Simulation summary

Calculations on the reaction Ru(C2H5)Cp(CO)2* → Ru(cyclo[CCHCHCHCH])(C2H5)(CO)2* + H* on Ru(0001) precovered with 3.1 C2H5 per nm² (surface cell area 1.59 nm²) with RPBE//rev-vdW-DF2 (remark: the reactant is unbound in this method, so this means little) yield an E<sub>TS</sub> − E<sub>IS</sub>, with the adsorbed reactant as initial state of 0.94 eV.